DFT results

Calculations on Ga2O3 (space group Pbcn) (+1% biaxial strain in the (010) plane, other dimensions held) with MACE-MPA-0 (machine-learned potential) yield an elastic strain energy of 2.688 meV atom⁻¹ and a mean in-plane stress σ∥ (positive = tensile) of 4.315 GPa. Calculations on rhombohedral Mo₂GaC (space group R3̄m, No. 166) (lattice fixed to that of Cr₂GaC) with PBEsol (remark: doubtful: it relaxed to a cell whose proportions differ from the given one's by over 8%; without LO-TO splitting) yield a maximum zone-center phonon frequency (no LO-TO splitting) of 805 cm^-1.